Simulation summary

compound	symmetry	system	method	remark	result
Pt<sub>5</sub>In	-	(010) thin film, slab thickness of about 12 Å	HSE06	-	calculated E<sub>gap</sub> 0.00 eV
Ga<sub>7</sub>P<sub>6</sub>As	R3m	Si substituting for Ga (Si<sub>Ga</sub>) (site 6 of 7), 1 of 21 replaced	GGA-PBEsol	doubtful: it relaxed to a cell whose proportions differ from the given one's by over 8%	ΔE<sub>sub</sub> 1.41 eV